Computed values

We ran HSE on monoclinic NaLiCdO2 (C2/m) (+2.25% biaxial strain in the (001) plane, other dimensions held) (remark: doubtful: two programs disagree under PBEsol) and found that its strain energy is 6.905 meV per atom.

We ran rigid-ion Morse (force field) on orthorhombic ordered Ge0.5Si0.5O2 (Cmmm) (-2% biaxial strain in the (001) plane) and found that its strain energy is 11.38 meV per atom and its mean biaxial stress (tension positive) is -10.71 GPa.

When tetragonal Ba4Ge3O10 (I4/mmm) (-0.75% uniaxial strain along [110]) is calculated with GGA-PBEsol, the strain energy is 0.581 meV per atom and the uniaxial tensile stress (negative in compression) is -1.918 GPa.

When trigonal CaZn7O8 (P3m1) (+0.75% biaxial strain in the (10-10) plane) is calculated with rigid-ion Morse (force field), the strain energy is 0.504 meV per atom and the mean biaxial stress (tension positive) is 0.875 GPa.